Crystal	Space group	Case	Theory	D(E) averaged from about 0.4 eV below to about 0.4 eV above E<sub>F</sub> [states/eV per atom]
triclinic Co<sub>2</sub>Sn<sub>13</sub>	P-1, No. 2	lead incorporated on the tin sublattice (site 1 of 7), 1 in 26	vdW-DF3-opt2	0.452
cubic Rh<sub>6</sub>SnSb	Fm-3m, No. 225	neutral rhodium vacancy, 32-atom cell	HSE06	0.594
W2N3	P63/mmc	S substituting for N (3-fold site), 1 in 24	r²SCAN	0.315
Nb2C	Pnma	V substituting for Nb (site 2 of 2), 1 in 16	HSE06	0.236